the PtF₅I···HI precursor complex on the gas-phase protolysis pathway to PtF₄I₂ + HF (spin triplet) was studied in ωB97X-D3(BJ), where its net spin population on the first reactant's atoms equals 1.27.